Calculated properties

We ran transition-state theory on HSE06-D3(BJ)//r2SCAN+rVV10 on tricarbonyl(trimethylenemethane)ruthenium adsorbed on a full inhibitor layer of bis(dimethylamino)dimethylsilane (bound by SiMe2(NMe2)2 + H* → SiC4H12N* + C2H7N; 2.3 per nm²), less one molecule per cell, on hydroxylated monoclinic ZrO2(-111) with 4.5 bridging OH nm⁻² (1.33 nm² surface unit cell, gas-phase pressure of 10 Pa) (remark: not checked against measurements; with estimated vibrations) and found that its log10 of the fractional coverage of physisorbed or chemisorbed intact molecules in equilibrium with the gas at 250 °C, not counting reactions is -3.3.
We ran transition-state theory on rev-vdW-DF2//r2SCAN+rVV10 on HfCl4 adsorbed on a full inhibitor layer of pyrrole (bound by pyrrole → C4H4N* + ½ H2; 4.7 per nm²) on bare (110) face of tungsten (1.48 nm² surface unit cell, gas-phase pressure of 10 Pa) (remark: not checked against measurements; with estimated vibrations) and found that its log10 of the fractional coverage of physisorbed or chemisorbed intact molecules in equilibrium with the gas at 250 °C, not counting reactions is -8.1.
We ran transition-state theory on r2SCAN+rVV10 on (ethylcyclopentadienyl)(pyrrolyl)ruthenium adsorbed on a full inhibitor layer of acetic acid (bound by AcOH + NH2* → C2H3O2* + NH3; 4.3 per nm²) on amorphous Si3N4, surface groups: 4.3 NH2/nm² + 4.3 NH/nm² (1.16 nm² surface unit cell, gas-phase pressure of 10 Pa) (remark: not checked against measurements; one patch of a glass that a learned potential made; the slab has a lower form; with estimated vibrations) and found that its log10 of the fractional coverage of physisorbed or chemisorbed intact molecules in equilibrium with the gas at 250 °C, not counting reactions is -6.6.
When RuO4 adsorbed on a full inhibitor layer of pyridine (bound by pyridine → C5H4N* + ½ H2; 4.5 per nm²), less one molecule per cell, on bare TiN(100) (1.78 nm² cell, gas at 10 Pa) is calculated with transition-state theory on optB88-vdW//r2SCAN+rVV10 (remark: not checked against measurements; its electronic state is in doubt; with estimated vibrations), the log10 of the fractional coverage of physisorbed or chemisorbed intact molecules in equilibrium with the gas at 250 °C, not counting reactions is 0.0.
When imidazole adsorbed on bare (111) face of copper (0.88 nm² surface unit cell, gas-phase pressure of 10 Pa) is calculated with transition-state theory on rev-vdW-DF2//r2SCAN+rVV10 (remark: this method missed its lab check on desorption), the log10 of the fractional coverage of physisorbed or chemisorbed intact molecules in equilibrium with the gas at 250 °C, not counting reactions is -5.2.
We ran transition-state theory on r2SCAN+rVV10 on 1,2,4-triazole adsorbed on bare (0001) face of ruthenium (1.01 nm² surface unit cell, gas-phase pressure of 10 Pa) and found that its log10 of the fractional coverage of physisorbed or chemisorbed intact molecules in equilibrium with the gas at 250 °C, not counting reactions is 0.0.
When Mo(CO)6 adsorbed on a full inhibitor layer of 2,2,6,6-tetramethyl-3,5-heptanedione (enol) (bound by Hthd + OH* → C11H19O2* + H2O; 1.4 per nm²) on amorphous SiO2 film surface with an areal OH density of 4.1/nm² (1.45 nm² surface unit cell, gas-phase pressure of 10 Pa) is calculated with transition-state theory on HSE06-D3(BJ)//r2SCAN+rVV10 (remark: not checked against measurements; one patch of a glass that a learned potential made; the reference layer relaxed to a lower form; the slab has a lower form; with estimated vibrations), the log10 of the fractional coverage of physisorbed or chemisorbed intact molecules in equilibrium with the gas at 250 °C, not counting reactions is -7.6.
We ran transition-state theory on optB88-vdW//r2SCAN+rVV10 on MoO2Cl2 adsorbed on a full inhibitor layer of butanethiol (bound by BuSH + OH* → C4H9S* + H2O; 2.7 per nm²), less one molecule per cell, on amorphous TiO2 film surface with an areal OH density of 4.1/nm² (1.46 nm² surface unit cell, gas-phase pressure of 10 Pa) (remark: not checked against measurements; one patch of a glass that a learned potential made; with estimated vibrations) and found that its log10 of the fractional coverage of physisorbed or chemisorbed intact molecules in equilibrium with the gas at 400 °C, not counting reactions is -3.0.
When bis(cyclopentadienyl)ruthenium adsorbed on W native oxide, modeled as a-WO3 with 4.1 OH/nm² (1.46 nm² surface unit cell, gas-phase pressure of 10 Pa) is calculated with transition-state theory on HSE06-D3(BJ)//r2SCAN+rVV10 (remark: not checked against measurements; one patch of a glass that a learned potential made), the log10 of the fractional coverage of physisorbed or chemisorbed intact molecules in equilibrium with the gas at 250 °C, not counting reactions is -5.3.
We ran transition-state theory on r2SCAN+rVV10 on bis(ethylcyclopentadienyl)ruthenium adsorbed on a full inhibitor layer of (dimethylamino)trimethylsilane (bound by SiMe3(NMe2) + H* → SiC3H9* + C2H7N; 2.7 per nm²), less one molecule per cell, on amorphous Al2O3 film surface with an areal OH density of 7.2/nm² (1.11 nm² surface unit cell, gas-phase pressure of 10 Pa) (remark: not checked against measurements; one patch of a glass that a learned potential made; the slab has a lower form; with estimated vibrations) and found that its log10 of the fractional coverage of physisorbed or chemisorbed intact molecules in equilibrium with the gas at 250 °C, not counting reactions is -6.3.
When (1-ethyl-1,4-cyclohexadiene)(ethylbenzene)ruthenium adsorbed on bare Mo(110) (1.12 nm² cell, gas at 10 Pa) is calculated with transition-state theory on optB88-vdW//r2SCAN+rVV10 (remark: not checked against measurements; crowded by its periodic images; the adsorbed molecule has a nearly broken bond), the log10 of the fractional coverage of physisorbed or chemisorbed intact molecules in equilibrium with the gas at 250 °C, not counting reactions is 0.0.
We ran transition-state theory on ωB97M-V//r2SCAN+rVV10 on tetrakis(tert-butoxo)hafnium adsorbed on a full inhibitor layer of butylphosphonic acid (bound by BuPO3H2 + OH* → PC4H10O3* + H2O; 3.3 per nm²), less one molecule per cell, on amorphous HfO2 film surface with an areal OH density of 6.7/nm² (1.19 nm² surface unit cell, gas-phase pressure of 10 Pa) (remark: not checked against measurements; crowded by its periodic images; one patch of a glass that a learned potential made; with estimated vibrations) and found that its log10 of the fractional coverage of physisorbed or chemisorbed intact molecules in equilibrium with the gas at 250 °C, not counting reactions is -3.5.
When bis(ethylcyclopentadienyl)ruthenium adsorbed on a full inhibitor layer of acetic acid (bound by AcOH + OH* → C2H3O2* + H2O; 3.9 per nm²) on amorphous Ta2O5 film surface with an areal OH density of 4.7/nm² (1.27 nm² surface unit cell, gas-phase pressure of 10 Pa) is calculated with transition-state theory on HSE06-D3(BJ)//r2SCAN+rVV10 (remark: not checked against measurements; one patch of a glass that a learned potential made; the slab has a lower form; with estimated vibrations), the log10 of the fractional coverage of physisorbed or chemisorbed intact molecules in equilibrium with the gas at 250 °C, not counting reactions is -6.4.
When H2 adsorbed on a full inhibitor layer of acetylacetone (enol) (bound by Hacac + OH* → C5H7O2* + H2O; 2.8 per nm²) on Cu2O(100) with bridging OH at an areal density of 5.6/nm², standing in for copper's native oxide (1.43 nm² surface unit cell, gas-phase pressure of 10 Pa) is calculated with transition-state theory on HSE06-D3(BJ)//r2SCAN+rVV10 (remark: r2SCAN+rVV10 missed its lab check on layers' densities and losses), the log10 of the fractional coverage of physisorbed or chemisorbed intact molecules in equilibrium with the gas at 250 °C, not counting reactions is -7.3.